Calculated properties

Formula	System	Method	Remark	Result
SiCl2F2 on Co/Si-terminated CoSi2(110)	-	r2SCAN+rVV10//rev-vdW-DF2	the same calculation in rev-vdW-DF2 missed its lab check	chemisorption or physisorption energy (negative if bound) -0.42 eV; formation energy (gas-phase reference states: HF, SiH4, HCl, H2) -4.84 eV
AlEt3 adsorbed on fluorinated bixbyite In2O3(111), with 3.4 bridging F per nm²	coverage 0.56 per nm², intact	rev-vdW-DF2//r2SCAN+rVV10	not checked against measurements; counts from the monomer, though the vapour can be largely dimers; at best metastable, as a reacted form is lower in r2SCAN+rVV10	E_slab+ads − E_slab − E_ads,free -1.81 eV
Si2H6 adsorbed on monolayer WSe2 (freestanding)	adsorbed as the whole molecule, 0.66 per square nanometre	ωB97M-V//r2SCAN+rVV10	not checked against measurements	E_slab+ads − E_slab − E_ads,free -0.39 eV
AlEt3 adsorbed on W(110), with half a layer of O in threefold hollows (2×1)	adsorbed as the whole molecule, 0.88 per square nanometre	vdW-DF2	not checked against measurements; counts from the monomer, though the vapour can be largely dimers; at best metastable, as a reacted form is lower in r2SCAN+rVV10	E_slab+ads − E_slab − E_ads,free -1.02 eV
H2O adsorbed on the (0001) surface of ruthenium precovered with 0.6 p-cymene per nm²	1.59 nm² cell, cymene: p-cymene	rev-vdW-DF2	this method missed its lab check on clean surfaces	chemisorption or physisorption energy (negative if bound) -0.55 eV
Rh(CH2CHCH2)3* on CH2CHCH2-precovered Rh(211), 2.2 CH2CHCH2 nm⁻²	in-plane cell area 1.78 nm²	optB88-vdW//rev-vdW-DF2	the same calculation in rev-vdW-DF2 missed its lab check on clean surfaces	chemisorption or physisorption energy (negative if bound) -2.03 eV
pyridine adsorbed on Si(100)-(2×1), with one Br on each dimer atom	adsorbed as the whole molecule, 0.85 per square nanometre	HSE06-D3//r2SCAN+rVV10	not checked against measurements	E_slab+ads − E_slab − E_ads,free -0.39 eV
BCl3 on the α-cristobalite SiO2(101) facet with 4.9 OCH3 moieties per nm²	adsorbed as the whole molecule, 0.61 per square nanometre	ωB97M-V//r2SCAN+rVV10	not checked against measurements; distant slab atoms move, so it may depend on the cell's size; at best metastable, as a reacted form is lower in r2SCAN+rVV10	E_slab+ads − E_slab − E_ads,free -0.74 eV
Co(CO)3(NO) on the Co/Si-terminated (100) surface of CoSi at an initial CO coverage of 3.4 nm⁻²	in-plane cell area 1.17 nm²	optB88-vdW//rev-vdW-DF2	the same calculation in rev-vdW-DF2 missed its lab check on clean surfaces; an adsorbed state may be short-lived; it may split as it lands	chemisorption or physisorption energy (negative if bound) -2.06 eV
HCHO adsorbed on Ir(111) precovered with 1.9 (Cp) per nm²	1.61 nm² cell	optB88-vdW//rev-vdW-DF2	the same calculation in rev-vdW-DF2 missed its lab check on clean surfaces; the layer has a lower arrangement that the search missed	chemisorption or physisorption energy (negative if bound) -1.02 eV
CH4/diamond(111) with 1 ML of H atop the surface C atoms	adsorbed as the whole molecule, 1.14 per square nanometre	r2SCAN+rVV10	not checked against measurements	E_slab+ads − E_slab − E_ads,free -0.12 eV
CH3 adsorbed on Br-precovered Mo(321) with 6.3 Br atoms per nm²	in-plane cell area 1.11 nm²	r2SCAN+rVV10//rev-vdW-DF2	the same calculation in rev-vdW-DF2 missed its lab check on clean surfaces	chemisorption or physisorption energy (negative if bound) -2.15 eV; change in adsorption energy relative to the clean surface (positive = weaker binding) 0.68 eV
SiH3(NMe2) adsorbed on AlN(10-10), with one NH2 on each top Al and one H on each top N	coverage 1.08 per nm², intact	RPBE-D3//r2SCAN+rVV10	not checked against measurements	E_slab+ads − E_slab − E_ads,free -0.42 eV
dicobalt hexacarbonyl tert-butylacetylene adsorbed on GaN(0001), with OH on three in four of the top Ga atoms and H2O on the rest	adsorbed as the whole molecule, 0.95 per square nanometre	r2SCAN+rVV10	not checked against measurements; the slab has an unscreened polarization field; the surface is metastable, as it has a lower form	E_slab+ads − E_slab − E_ads,free -0.97 eV
Al(Me-amd)(CH3)2 adsorbed on Al/Cu-terminated η2-CuAl(001) (axes b < c < a)	Me-amd: N,N'-dimethylacetamidinate	r2SCAN+rVV10//rev-vdW-DF2	the same calculation in rev-vdW-DF2 missed its lab check	chemisorption or physisorption energy (negative if bound) -1.99 eV; energy of formation from Al(s), CH4(g), NH3(g) and H2(g) 3.27 eV
C2H6 adsorbed on bare θ-TaN(0001), ending in Ta	coverage 1.12 per nm², intact	RPBE	the same calculation in r2SCAN+rVV10 missed its lab check; the surface is metastable, as it has a lower form	E_slab+ads − E_slab − E_ads,free -0.01 eV
W((CH3)3CN)2(N(CH3)2)2 adsorbed on Si-terminated tetragonal WSi2(112)	-	r2SCAN+rVV10//rev-vdW-DF2	the same calculation in rev-vdW-DF2 missed its lab check	chemisorption or physisorption energy (negative if bound) -3.61 eV
Si3H8 adsorbed on the Ni/Si-terminated (111) surface of NiSi precovered with 0.6 iPr-dad per nm²	1.54 nm² cell, iPr-dad: 1,4-diisopropyl-1,4-diazabutadiene	RPBE//rev-vdW-DF2	the same calculation in rev-vdW-DF2 missed its lab check on clean surfaces; an adsorbed state may be short-lived	chemisorption or physisorption energy (negative if bound) 0.33 eV
SiCl3I adsorbed on Mo/Si-terminated tetragonal MoSi2(110)	-	optB88-vdW//rev-vdW-DF2	the same calculation in rev-vdW-DF2 missed its lab check	chemisorption or physisorption energy (negative if bound) -2.32 eV; formation energy (gas-phase reference states: HCl, SiH4, HI, H2) -5.41 eV
ZrCl4 adsorbed on hydroxylated α-Al2O3(0001), with 5.1 terminal OH and 5.1 bridging OH per nm²	coverage 0.73 per nm², intact	rev-vdW-DF2//r2SCAN+rVV10	not checked against measurements; a bond of the surface opens	E_slab+ads − E_slab − E_ads,free -1.74 eV
CoCp2 adsorbed on hydroxylated bixbyite Y2O3(111), with 3.1 bridging OH per nm²	adsorbed as the whole molecule, 0.52 per square nanometre	RPBE-D3//r2SCAN+rVV10	not checked against measurements	E_slab+ads − E_slab − E_ads,free -0.83 eV
RuCp2 + clean ZrN(100) adsorption system	adsorbed as the whole molecule, 0.73 per square nanometre	r2SCAN+rVV10	this method missed its lab check; partly dissociated, with a bond stretched by over 18%	E_slab+ads − E_slab − E_ads,free -2.09 eV
CF adsorbed on bare monoclinic HfO2(-111)	coverage 0.76 per nm², intact	RPBE-D3//r2SCAN+rVV10	not checked against measurements; at best metastable, as a reacted form is lower in r2SCAN+rVV10; a bond of the surface opens	E_slab+ads − E_slab − E_ads,free -2.25 eV
SiH4 adsorbed on Si-terminated C54-TiSi2(111) precovered with 3.9 (Cp) per nm²	in-plane cell area 1.82 nm²	RPBE//rev-vdW-DF2	the same calculation in rev-vdW-DF2 missed its lab check on clean surfaces; the layer has a lower arrangement that the search missed	chemisorption or physisorption energy (negative if bound) 0.15 eV